## TaNbCrMn in F-43m
DFT (r2SCAN) results
abs. cross section per particle volume (small sphere in water, 400–700 nm): 7.9 μm²/μm³
abs. cross section per particle volume (small sphere in water, 700–1350 nm): 4.8 μm²/μm³

## Zn₁₂Ni₅Sr₂ in R-3m, no. 166
DFT (r2SCAN) results
abs. cross section per particle volume (small sphere in water, 400–700 nm): 17 μm²/μm³
abs. cross section per particle volume (small sphere in water, 700–1350 nm): 4.8 μm²/μm³

## ordered YMg₀.₅Zn₁.₅ in P-3m1, no. 164
DFT (r2SCAN) results
abs. cross section per particle volume (small sphere in water, 400–700 nm): 15 μm²/μm³
abs. cross section per particle volume (small sphere in water, 700–1350 nm): 6.6 μm²/μm³

## Al₉Rh₂La in P6/mmm, no. 191
DFT (r2SCAN) results
abs. cross section per particle volume (small sphere in water, 400–700 nm): 11 μm²/μm³
abs. cross section per particle volume (small sphere in water, 700–1350 nm): 2.7 μm²/μm³

## Al₂RhY in Cmcm, no. 63
DFT (r2SCAN) results
abs. cross section per particle volume (small sphere in water, 400–700 nm): 19 μm²/μm³
abs. cross section per particle volume (small sphere in water, 700–1350 nm): 6.1 μm²/μm³

## YNi4Pt in Cmmm
DFT (r2SCAN) results
abs. cross section per particle volume (small sphere in water, 400–700 nm): 15 μm²/μm³
abs. cross section per particle volume (small sphere in water, 700–1350 nm): 4.1 μm²/μm³

## Rh₇Ni₂Y₃ in R-3m, no. 166
DFT (r2SCAN) results
abs. cross section per particle volume (small sphere in water, 400–700 nm): 13 μm²/μm³
abs. cross section per particle volume (small sphere in water, 700–1350 nm): 3.1 μm²/μm³

## Au₂PrSi₂ in I4/mmm, no. 139
DFT (r2SCAN) results
abs. cross section per particle volume (small sphere in water, 400–700 nm): 13 μm²/μm³
abs. cross section per particle volume (small sphere in water, 700–1350 nm): 6.1 μm²/μm³

## Rh3As2 in P21/m
DFT (r2SCAN) results
abs. cross section per particle volume (small sphere in water, 400–700 nm): 13 μm²/μm³
abs. cross section per particle volume (small sphere in water, 700–1350 nm): 4.9 μm²/μm³

## YPt2CuSi2 in P-3m1
DFT (r2SCAN) results
abs. cross section per particle volume (small sphere in water, 400–700 nm): 26 μm²/μm³
abs. cross section per particle volume (small sphere in water, 700–1350 nm): 3.9 μm²/μm³

## ZnHf₄C₂S in P-6m2, no. 187
DFT (r2SCAN) results
abs. cross section per particle volume (small sphere in water, 400–700 nm): 18 μm²/μm³
abs. cross section per particle volume (small sphere in water, 700–1350 nm): 6.0 μm²/μm³

## Bi₃La₄Sr₂O₂ in I4/mmm, no. 139
r2SCAN+rVV10 results
abs. cross section per particle volume (small sphere in water, 400–700 nm): 9.7 μm²/μm³
abs. cross section per particle volume (small sphere in water, 700–1350 nm): 9.9 μm²/μm³